DFT results

SCAN+rVV10 run on Ni₃Al (trinickel aluminide) [Pmmn, No. 59] (remark: doubtful: it includes the strain energy of another functional's geometry) finished: E_f = -0.4 eV atom⁻¹; vs experimental value: Ni3Al (Pm-3m): formation enthalpy = -153.1 kJ/mol, or -0.3967 eV/atom
DFT-LDA run on Pt₂CuIn₄ [R-3m, No. 166] (remark: doubtful: it includes the strain energy of another functional's geometry) finished: E_f = -0.2 eV atom⁻¹
rev-vdW-DF2 run on Ca₄Zn₂N₂BiSb [Pm, No. 6] (remark: doubtful: it includes the strain energy of another functional's geometry) finished: E_f = -0.8 eV atom⁻¹
AM05 run on Ta₅RhPt₄ [P4/mmm, No. 123] (remark: doubtful: it includes the strain energy of another functional's geometry) finished: E_f = -0.6 eV atom⁻¹
DFT-LDA run on Pd₆Pt₂Zn₃Cd [I4mm, No. 107] (remark: doubtful: it includes the strain energy of another functional's geometry) finished: E_f = -0.3 eV atom⁻¹
r²SCAN+SOC run on Ba₃AuAg₃ [C2/m, No. 12] (remark: doubtful: it includes the strain energy of another functional's geometry) finished: E_f = -0.4 eV atom⁻¹
PET-OMAD-S (machine-learned potential) run on Pb₅SnS₃Se₃ [P3m1, No. 156] finished: E_f = -0.5 eV atom⁻¹
SevenNet-0 (machine-learned potential) run on Bi₂Se₃O₁₀ [C2/c, No. 15] finished: E_f = -1.0 eV atom⁻¹
DFT (PBEsol) run on Hf₆HgPb₂ [P-62m, No. 189] finished: E_f = -0.1 eV atom⁻¹
r2SCAN meta-GGA run on Mg₂Cd₃STe₄ [Cm, No. 8] finished: E_f = -0.8 eV atom⁻¹
optB86b-vdW run on Al₃P₂Sb [Imm2, No. 44] (remark: doubtful: it includes the strain energy of another functional's geometry) finished: E_f = -0.4 eV atom⁻¹
DFT (PBEsol) run on LiAl3Cu12 [Im-3m] finished: E_f = -0.2 eV atom⁻¹
DFT (PBEsol) run on NbV₃O₈ [C2/m, No. 12] (remark: doubtful) finished: E_f = -2.4 eV atom⁻¹
HSE06 hybrid DFT run on Pd5Ag2Cu2Sn3 [Imm2] (remark: doubtful: it includes the strain energy of another functional's geometry) finished: E_f = -0.4 eV atom⁻¹
r2SCAN meta-GGA run on Nb₂CrFeRu₂ [C2/m, No. 12] (remark: doubtful: it includes the strain energy of another functional's geometry) finished: E_f = -0.1 eV atom⁻¹
HSE06 hybrid DFT run on SrPdAs [P6₃/mmc, No. 194] (remark: doubtful: it includes the strain energy of another functional's geometry) finished: E_f = -1.1 eV atom⁻¹
rMS-RPBEl run on Fe3Pd2 [P4/mmm] finished: E_f = -0.1 eV atom⁻¹
r²SCAN-L run on CdHg₆SeTe₂S₄ [Cm, No. 8] (remark: doubtful: it includes the strain energy of another functional's geometry) finished: E_f = -0.2 eV atom⁻¹
DFT (PBEsol) run on ZnSnAsSb [Cc] finished: E_f = -0.1 eV atom⁻¹
optPBE-vdW run on Co3Ru3Ge2Si [P-62m] finished: E_f = -0.1 eV atom⁻¹
r2SCAN meta-GGA run on Cs₂SrSe₂O₈ [R-3m, No. 166] finished: E_f = -1.7 eV atom⁻¹
DFT (PBEsol) run on Ru₄Cu₃O₁₂ [Im-3, No. 204] finished: E_f = -0.9 eV atom⁻¹
r²SCAN+SOC run on ZrTiPt₂Si₂ [Pmc2₁, No. 26] (remark: doubtful: it includes the strain energy of another functional's geometry) finished: E_f = -1.1 eV atom⁻¹
r2SCAN meta-GGA run on Sr₅V₄O₁₅ [P-3m1, No. 164] (remark: doubtful: two programs disagree under PBEsol) finished: E_f = -3.0 eV atom⁻¹